With rev-vdW-DF2//r²SCAN+rVV10, we obtain for the reaction Mo(C6H6)2 → C12H11Mo* + H* (by C-H scission, on the surface's metal atoms) at a full inhibitor layer of bis(dimethylamino)dimethylsilane (bound by SiMe2(NMe2)2 → SiC4H12N* + C2H6N*; 1.1 per nm²), less one molecule per cell, on clean TiN (100) facet (supercell area of 1.78 nm²) (remark: not checked against measurements; its electronic state is in doubt) an activation energy from the adsorbed state of 1.63 eV.

Calculations on the reaction EtI → I* + C2H5* (EtI = iodoethane) on amorphous HfO2 film surface with an areal OH density of 6.7/nm² (supercell area of 1.19 nm²) with rev-vdW-DF2//r²SCAN+rVV10 (remark: r2SCAN+rVV10 missed its lab check on barriers; one patch of a glass that a learned potential made) yield an activation energy from the adsorbed state of 1.10 eV and a transition-state energy referenced to the reactants at infinite separation of 0.39 eV.

With RPBE//r²SCAN+rVV10, we obtain for the etch step (*Si)2(*SiH)SiF + HF(g) + H2O(g) → (*Si)2SiF2 + *SiH2 + H2O(g) (HF breaking the Si-Si dimer bond, with H2O as the proton's relay; biaxially strained by +2%) on (2×1)-reconstructed Si(100) surface with each dimer atom capped by a single H (in-plane cell area of 1.23 nm²) (remark: r2SCAN+rVV10 missed its lab check on barriers; a higher saddle may lie on the way; the saddle covers only part of the step) an activation barrier relative to the adsorbed reactants of 1.35 eV, a ΔE‡ measured from the separated reactants of 1.05 eV and an energy barrier for the back reaction from the adsorbed product complex of 2.05 eV.

With r²SCAN+rVV10, we obtain for the etch step (*Ge)3GeF + HF(g) + H2O(g) → (*Ge)2GeF2 + *GeH + H2O(g) (HF breaking the Ge-Ge back bond, with H2O as the proton's relay) on Ge(111), with one H on each top Ge atom (1.25 nm² cell) (remark: this method missed its lab check on barriers) an activation barrier relative to the adsorbed reactants of 2.19 eV, a ΔE‡ measured from the separated reactants of 1.21 eV and an energy barrier for the back reaction from the adsorbed product complex of 1.29 eV.